Formula; Symmetry; Theory; Result
Ca2Pd4SnGe3; P-4m2; r²SCAN; "calcium electric field gradient (Vzz) 0.76 ×10²¹ V/m²; calcium electric field gradient (EFG) asymmetry parameter 0.34; absolute value of eQV_zz/h at the calcium nucleus 0.755 MHz; Ca NQR frequency ν_NQR (highest line) 0.160 MHz; tin electric field gradient (Vzz) -16.3 ×10²¹ V/m²; tin electric field gradient (EFG) asymmetry parameter 0.00"
InNi2Ca2; C2/c; r²SCAN; "calcium electric field gradient (Vzz) 2.38 ×10²¹ V/m²; calcium electric field gradient (EFG) asymmetry parameter 0.77; absolute value of eQV_zz/h at the calcium nucleus 2.34 MHz; Ca NQR frequency ν_NQR (highest line) 0.471 MHz; nickel electric field gradient (Vzz) 0.73 ×10²¹ V/m²; nickel electric field gradient (EFG) asymmetry parameter 0.40"
VHf3S8; C2/m; r²SCAN+rVV10; "vanadium electric field gradient (Vzz) 1.66 ×10²¹ V/m²; vanadium electric field gradient (EFG) asymmetry parameter 0.23; absolute value of eQV_zz/h at the vanadium nucleus 2.08 MHz; V NQR frequency ν_NQR (highest line) 0.444 MHz"
ScCuSrTeS2; Cmcm; r²SCAN; "strontium electric field gradient (Vzz) 2.60 ×10²¹ V/m²; strontium electric field gradient (EFG) asymmetry parameter 0.87; absolute value of eQV_zz/h at the strontium nucleus 19.2 MHz; Sr NQR frequency ν_NQR (highest line) 2.99 MHz; copper electric field gradient (Vzz) 2.74 ×10²¹ V/m²; copper electric field gradient (EFG) asymmetry parameter 0.38"
MgTa5Ir6; Immm; r²SCAN; "magnesium electric field gradient (Vzz) -0.68 ×10²¹ V/m²; magnesium electric field gradient (EFG) asymmetry parameter 0.09; absolute value of eQV_zz/h at the magnesium nucleus 3.26 MHz; Mg NQR frequency ν_NQR (highest line) 0.976 MHz"
PbIn2GaBr5; Cmc21; r²SCAN+rVV10; "lead electric field gradient (Vzz) 3.39 ×10²¹ V/m²; lead electric field gradient (EFG) asymmetry parameter 0.13; gallium electric field gradient (Vzz) -2.06 ×10²¹ V/m²; gallium electric field gradient (EFG) asymmetry parameter 0.49; absolute value of eQV_zz/h at the gallium nucleus 8.51 MHz; Ga NQR frequency ν_NQR (highest line) 4.42 MHz"
Pd5Sn; Cmme; r²SCAN; "tin electric field gradient (Vzz) -2.24 ×10²¹ V/m²; tin electric field gradient (EFG) asymmetry parameter 0.33"
pure-silica chabazite (silicon(IV) oxide); -; r²SCAN; "silicon electric field gradient (Vzz) -0.89 ×10²¹ V/m²; silicon electric field gradient (EFG) asymmetry parameter 0.94"